PBEsol predicts that Au4Ag in I4/m has a density of states within about 0.2 eV of the Fermi level of 0.272 states/eV per atom.
PBEsol predicts that YGaSn in P6/mmm has a density of states within about 0.2 eV of the Fermi level of 0.461 states/eV per atom.
HSE06 gives Zr3AlC (zirconium aluminum carbide) in Pm-3m (+1% equibiaxial strain in (001)) a density of states within about 0.2 eV of the Fermi level of 0.344 states/eV per atom.
vdW-DF2 gives RuOCl2 in Immm (P = 2 GPa) a density of states within about 0.2 eV of the Fermi level of 0.278 states/eV per atom and a mean Fermi velocity of 6.482 10⁵ m/s.
TM predicts that Pt6SiSb in P4/mmm has a density of states within about 0.2 eV of the Fermi level of 0.600 states/eV per atom.
PBEsol predicts that the Ba-Ca-Au compound Ba2CaAu in Pmmn (-2.4% equibiaxial strain in (100)) has a density of states within about 0.2 eV of the Fermi level of 1.054 states/eV per atom, an energy relative to the unstrained cell of 4.599 meV/atom and a mean in-plane stress, positive in tension of -0.716 GPa.
r2SCAN+SOC gives ZrNi2Si2 (zirconium nickel silicide) in I4/mmm (+2% equibiaxial strain in (100)) a density of states within about 0.2 eV of the Fermi level of 0.588 states/eV per atom.
When ZrSi2 (Cmcm) is measured, the Young's modulus is 259.97 GPa. r2SCAN gives ZrSi2 (zirconium silicide) in P6422 a density of states within about 0.2 eV of the Fermi level of 0.402 states/eV per atom, a shear modulus (Hill average) of 104.9 GPa, a Young's modulus (Hill average) of 250.2 GPa, an elastic constant C11 of 274.8 GPa, an elastic constant C12 of 61.59 GPa and an elastic constant C13 of 47.64 GPa.
TM predicts that rock-salt TiC (uniaxial [110] strain of +1%) has a density of states within about 0.2 eV of the Fermi level of 0.145 states/eV per atom, an energy relative to the unstrained cell of 1.248 meV/atom and a uniaxial stress, positive in tension of 4.344 GPa.
WC predicts that Nb in Im-3m (uniaxial [001] strain of -3%, laterally clamped) has a density of states within about 0.2 eV of the Fermi level of 1.528 states/eV per atom and a mean Fermi velocity of 5.540 10⁵ m/s.
HSE06 predicts that the Hf-Ti-Nb-Sn compound HfTiNbSn in P4mm (-0.8% equibiaxial strain in (001)) has a density of states within about 0.2 eV of the Fermi level of 0.451 states/eV per atom, a mean Fermi velocity of 5.121 10⁵ m/s, an energy relative to the unstrained cell of 1.668 meV/atom and a mean in-plane stress, positive in tension of -1.763 GPa.
BEEF-vdW gives the Li-Sc-Ni compound LiSc2Ni in P4/mmm a density of states within about 0.2 eV of the Fermi level of 0.852 states/eV per atom and a mean Fermi velocity of 3.136 10⁵ m/s.
PBEsol predicts that the Mg-Ta-Ru-Au compound MgTaRuAu in F-43m has a density of states within about 0.2 eV of the Fermi level of 0.797 states/eV per atom and a mean Fermi velocity of 3.589 10⁵ m/s.
PBEsol predicts that the Nb-Mo compound Nb7Mo in P4/mmm (-1.5% equibiaxial strain in (110)) has a density of states within about 0.2 eV of the Fermi level of 1.220 states/eV per atom, an energy relative to the unstrained cell of 4.545 meV/atom and a mean in-plane stress, positive in tension of -2.702 GPa.
OFR2 predicts that the Pd-Cd compound Pd7Cd in Fm-3m (remark: doubtful) has a density of states within about 0.2 eV of the Fermi level of 1.429 states/eV per atom.
PBEsol predicts that the Mn-Ni-Zn-Cd compound MnNiZn4Cd2 in P4/mmm has a density of states within about 0.2 eV of the Fermi level of 0.396 states/eV per atom, a spin polarisation near the Fermi level of -13.89 % and a largest spin moment on one atom of 3.183 μB.